Computed values

Task: estimate the HSE06 result for a 2D sheet of SnSeTe (+3% biaxial strain in its plane).
Answer: ionization energy 6.11 eV

Q: What does HSE06 give for Mg2Cd4Se5S (P1)?
A: The theoretical min. direct gap is 2.162 eV and the harmonic average of the effective mass of holes over crystal directions is 0.376 m₀.

Q: What does HSE06 give for hexagonal intermetallic MoPd7 (P-6m2, #187)?
A: The bulk modulus is 202 GPa.

Task: estimate the r2SCAN+D3(BJ) result for trigonal ordered Ga0.875Al0.125S (P3m1, #156) (+2% biaxial strain in the (0001) plane, other dimensions held).
Answer: average electron effective mass 0.63 m₀

Task: estimate the BEEF-vdW result for cubic intermetallic MnPdNi4 (F-43m, #216) (spins parallel).
Answer: theoretical E_gap 0.00 eV

Q: What does PBEsol give for tetragonal intermetallic LaCuGa3 (I4mm, #107) (-1% uniaxial strain along [110]) (remark: doubtful)?
A: The uniaxial stress σ (positive in tension) is -1.292 GPa.

Q: What does HISS give for hexagonal intermetallic Cu6AuSn (P-6m2, #187)?
A: The density of states within about 0.2 eV of the Fermi energy is 0.255 states/eV per atom.

Q: What does SCAN give for trigonal Pt3ZrSe6Te2 (P3m1, #156)?
A: The density of states within about 0.4 eV of the Fermi energy is 0.262 states/eV per atom.

Task: estimate the AM05 result for 2H delafossite AlCuO2 (+1% biaxial strain in the (10-10) plane).
Answer: strain energy 2.854 meV atom⁻¹ and half-trace of the in-plane stress tensor (compression negative) 4.456 GPa

Task: estimate the LDA result for Sc4BiS3 (I4/mmm) (-1% uniaxial strain along [110]).
Answer: density of states within about 0.2 eV of the Fermi energy 0.492 states/eV per atom

Q: What does PBEsol give for MgCdSe2 (P3m1) (remark: doubtful)?
A: The static k value is 8.8.

Task: estimate the LDA (VWN) result for YFe2Ge2 (I4/mmm).
Answer: density of states within about 0.2 eV of the Fermi energy 1.026 states/eV per atom, spin polarization near the Fermi level -35.12 % and largest local magnetic moment (spin contribution) 0.363 μB